Calculations on Cu4Ti3O8 [R-3m] with r2SCAN+U yield an electronic dielectric constant of 6.84, a lowest zone-center optical phonon frequency of -115 cm-1 and a highest optical phonon frequency for q → 0 including the nonanalytic term of 760 cm-1. Calculations on tetragonal Co5Ga8 [I41/a] with r2SCAN yield an enthalpy of formation of -0.1 eV per atom. With r2SCAN, we obtain for MnO [I-4m2] a bulk modulus K of 120 GPa. As measured, MnO (Fm-3m) has a bulk modulus of 154 GPa (polycrystal, 298 K). Calculations on CuBTe2 [I-42d] with r2SCAN yield a volumetric mass density of 6.26 g/cc and an energy relative to competing phases of 153 meV/atom. With r2SCAN, we obtain for LaAgO2 [R-3m] a magnetic moment per atom of 0.0 μB/atom. With Boltzmann equation in PET-MAD, on a structure that the potential relaxed and DFT didn't, we obtain for tetragonal Be2Si5N8 [P-42m] (temperature: 300) an average lattice thermal conductivity at 300 K from the Boltzmann transport equation with a machine-learned potential of 148.43 W/mK, a largest principal value of the lattice thermal conductivity tensor at 300 K (machine learning interatomic potential, phonon BTE) of 163.50 W/mK, a lowest principal lattice thermal conductivity (LTC) at 300 K from a phonon BTE calculation with a machine learning potential (MLP) of 118.28 W/mK, a ratio of κ_L along the most conductive direction to that along the least conductive at 300 K (Boltzmann transport, ML interatomic potential) of 1.38, an isotropic average of κ_l at 300 K in the absence of isotopic disorder (MLFF-based Boltzmann transport calculation) of 155.28 W/mK and a phonon ⟨Γ/ω⟩ at 300 K (MLIP, BTE) of 0.16 %. With PBEsol, with HSE06's band energies, we obtain for BaSn2Te3 [P-3m1] (carriers: both) an acoustic-phonon resistivity share ρ_ac/ρ for electrons (nearest 5%) of 5 %, a m*_DOS (electrons, HSE06 bands) of 0.24 m_0, a mobility of holes along the most favourable axis, computed using full matrix elements of 260 cm² V⁻¹ s⁻¹, a basal-plane hole mobility (tetragonal, trigonal or hexagonal crystal) of 260 cm² V⁻¹ s⁻¹, a mobility of holes in the c direction for tetragonal, trigonal or hexagonal symmetry of 110 cm² V⁻¹ s⁻¹ and a p-type weighted mobility μ_p(m_d*/m_0)^(3/2) of 25 cm² V⁻¹ s⁻¹. With r2SCAN, of the electrons alone, at long wavelengths, we obtain for Hg2MoO4 [P2/c] an optical anisotropy Δn of 0.681 and a refraction index of 2.475. With r2SCAN, we obtain for orthorhombic RuBe3 [Pnma] a volumetric mass density of 5.90 g/cc, an energy relative to competing phases of 56 meV/atom and an E_coh per atom of 4.77 eV per atom. Calculations on tetragonal In4Sn2Bi [I4/mmm] with PBEsol yield a magnetic moment per atom of 0.0 μB/atom. With r2SCAN+rVV10, we obtain for Zn2SnSeSCl4 [Pcca] a theoretical E_P at the smallest direct gap of 1.17 eV. Calculations on trigonal CuPtTe2 [P-3m1] with r2SCAN yield a G-modulus of 24 GPa and a Young's modulus of 66.6 GPa. Calculations on Zn2SiO4 [I-42d] with r2SCAN, of the electrons alone, at long wavelengths yield an optical anisotropy Δn of 0.020 and a refraction index of 1.794. Experiment gives Zn2SiO4 (willemite) a refractive index of 1.691 (natural mineral). Experiment gives Zn2SiO4 (β) a size of the birefringence of 0.009 (at 589 nm). Calculations on the (01-11) surface of GeSiB38As38 [P3] with r2SCAN (remark: may be polar) yield a surface energy of 1.7 J/m^2. With PBEsol, we obtain for triclinic Pt9AuAs2Se6 [P1] a volumetric mass density of 12.88 g/cc, an energy relative to competing phases of 43 meV/atom and a density of states at the Fermi energy of 0.38 per eV per atom. With r2SCAN, we obtain for rhombohedral Zr [R-3m] (spin-orbit: if heavy) an ω_ln of 11.3 meV, a clean-limit λ_L (r2SCAN, SOC-corrected where applicable) of 61 nm, an intrinsic coherence length ξ_0 (r²SCAN, SOC-corrected where applicable) of 22 nm, a superconducting gap variation across the Fermi surface (r2SCAN, SOC-corrected where applicable) of 20 % and a λ × mean-squared phonon energy from r2SCAN (SOC correction included, if any) of 204 meV².